RPBE on rescaled rev-vdW-DF2 geometries predicts that Ag in place of one Ti atom 1.3 Å below the Si-terminated C49-TiSi2(021) surface (axes a < c < b, Ag relaxes off the site) (remark: the same calculation in rev-vdW-DF2 missed its lab check on pure metals; the real surface would probably be partly covered by its own adatoms) has a formation energy of substitutional Ag on the Ti site (referenced to the elemental solids) of 2.37 eV and an E_segr from a like site at 4.5 Å depth to this site (negative if exothermic) of -1.70 eV.